Computed values

crystal, symmetry, system, theory, longest Re bond length in the first coordination shell [Å], perpendicular strain ε_⊥ along the (100) normal [%]
Re5Ga, "Cmmm, #65", -1.5% biaxial strain in the (100) plane, DFT-r2SCAN, 2.828, 1.694